Simulation summary

When ScMgAl2 [No. 131] is calculated with r2SCAN+rVV10, the average volume per atom is 19 A^3/atom.
When Rh3Bi2S2 [No. 166] is calculated with r2SCAN meta-GGA (remark: the magnetic order is undecided), the max. atomic moment is 0.21 μ_B, the magnetization is 0.00 T, the abs(P(EF)) is 0.00 % and the energy gain of the FM state over the most stable alternative spin configuration is -1 meV per magnetic atom.
We ran r2SCAN+rVV10 on La2SbTe3 [No. 115] and found that its formation energy is -1.6 eV atom⁻¹.
When Cu2FeSiSe4 [No. 121] is calculated with r2SCAN meta-GGA, the max. atomic moment is 3.28 μ_B, the magnetization is 0.00 T and the energy gain of the FM state over the most stable alternative spin configuration is -15 meV per magnetic atom.